Calculated properties

r2SCAN meta-GGA run on Pd2ZnSi [No. 225] finished: mass per unit volume = 9.23 g/cm³, decomposition energy (negative if stable) = 96 meV per atom, E_coh per atom = 4.03 eV atom⁻¹, total DOS at the Fermi energy = 0.38 per eV per atom
r2SCAN+rVV10 run on LiCa2ICl4 [No. 2] finished: mass per unit volume = 2.47 g/cm³, E_coh per atom = 4.00 eV atom⁻¹
r2SCAN meta-GGA run on Ta3Zn [No. 223] finished: mass per unit volume = 14.84 g/cm³, E_coh per atom = 6.27 eV atom⁻¹, total DOS at the Fermi energy = 0.942 per eV per atom
r2SCAN+rVV10 run on TaMoSe [No. 129] finished: mass per unit volume = 10.74 g/cm³, decomposition energy (negative if stable) = 159 meV per atom, E_coh per atom = 6.08 eV atom⁻¹, total DOS at the Fermi energy = 0.57 per eV per atom
r2SCAN meta-GGA run on W2RuN [No. 194] finished: mass per unit volume = 16.01 g/cm³, decomposition energy (negative if stable) = 180 meV per atom, E_coh per atom = 6.83 eV atom⁻¹, total DOS at the Fermi energy = 0.55 per eV per atom
r2SCAN+rVV10 run on NaSnN [P63mc] finished: mass per unit volume = 4.95 g/cm³, E_coh per atom = 3.34 eV atom⁻¹
r2SCAN+rVV10 run on Rb2Si4O9 [No. 157] finished: mass per unit volume = 2.81 g/cm³, E_coh per atom = 5.93 eV atom⁻¹; vs observed: Rb2Si4O9 (amorphous): density 2.862 g/cm³
r2SCAN meta-GGA run on La2GeSe [I41/amd] finished: mass per unit volume = 5.97 g/cm³, decomposition energy (negative if stable) = -20 meV per atom, E_coh per atom = 5.26 eV atom⁻¹, total DOS at the Fermi energy = 0.15 per eV per atom
DFT (PBEsol) run on ScPSe [No. 62] finished: mass per unit volume = 4.89 g/cm³, decomposition energy (negative if stable) = -40 meV per atom, total DOS at the Fermi energy = 0.10 per eV per atom
r2SCAN meta-GGA run on SrNb3O6 [P-6] finished: mass per unit volume = 5.37 g/cm³, decomposition energy (negative if stable) = 86 meV per atom, E_coh per atom = 6.61 eV atom⁻¹, total DOS at the Fermi energy = 0.19 per eV per atom
r2SCAN meta-GGA run on Tb4Zr2N5 [No. 166] finished: mass per unit volume = 8.77 g/cm³, decomposition energy (negative if stable) = 41 meV per atom, total DOS at the Fermi energy = 0.35 per eV per atom
r2SCAN+rVV10 run on Cs2K2PdTe2Cl2 [No. 55] finished: mass per unit volume = 4.36 g/cm³, decomposition energy (negative if stable) = 20 meV per atom, E_coh per atom = 3.26 eV atom⁻¹